Compound & Space group & System & Functional & Remark & Isotropic hyperfine parameter a(⁶⁹Ga) [MHz] & b(⁶⁹Ga) (axial hf term, A∥ = a + 2b) [MHz] \\
\hline
gallium nitride & - & Re_Ga, charge +1, spin 1/2, about Cs symmetry, nucleus: Ga with 4 N at 1.94 to 1.97 Å, 3.34 Å from the atom with the most spin & DD-PBE0 on HSE06 geometries & the isotropic part lacks core polarization & -8.04 & -0.44 \\
beta-Ga2O3 & C2/m & Al on Ga's site next to Ca on Ga's site, charge 0, spin 1/2, on the Ga site with 6 O at a mean 2.00 Å and the Ga site with 6 O at a mean 2.00 Å, about C1 symmetry, nucleus: Ga with 4 O at 1.83 to 1.87 Å, 4.19 Å from the atom with the most spin & DD-PBE0 on HSE06 geometries & the isotropic part lacks core polarization & -6.60 & 1.69 \\